compound  space group  case  method  remark  result
rhombohedral Na3VO3S  R3c  N-on-S substitution (N_{S}), 1 out of 4  GGA-PBEsol  -  total magnetic moment per cell 1.001 μ_B
tetragonal YScAs2O8  I-4m2  neutral As-site vacancy (V_{As}) (site 1 of 2), 36 atoms/cell  LDA  -  total magnetic moment per cell 5 μ_B; largest on-site spin moment 1.165 μ_B
ordered MoS0.5Se0.5Te  -  Bi-on-Se substitution (Bi_{Se}) in a sheet, 1 out of 6  N12  doubtful  total magnetic moment per cell 0.495 μ_B; largest on-site spin moment 0.088 μ_B
V5S8  C2/m  Ag substituting for V (site 3 of 3), 1 in 10  HSE12s  -  total magnetic moment per cell 14 μ_B; largest on-site spin moment 1.904 μ_B
cubic FeCo2Ga  Fm-3m  Au-on-Fe substitution (Au_{Fe}), 1 out of 8  TM  doubtful  total magnetic moment per cell 38.24 μ_B
monoclinic ordered MgSnP1.5As0.5  C2  Ge-on-P substitution (Ge_{P}) (site 1 of 2), 1 out of 12  LDA  doubtful  total magnetic moment per cell 0.111 μ_B; largest on-site spin moment 0.066 μ_B
monoclinic KMo2O2Cl7  C2/c  Se-on-Cl substitution (Se_{Cl}) (site 4 of 4), 1 out of 14  GGA-PBEsol  -  total magnetic moment per cell 3 μ_B; largest on-site spin moment 0.428 μ_B
cubic AcOH  F-43m  As-on-O substitution (As_{O}), 1 out of 8  r²SCAN  -  total magnetic moment per cell 0.999 μ_B; largest on-site spin moment 0.314 μ_B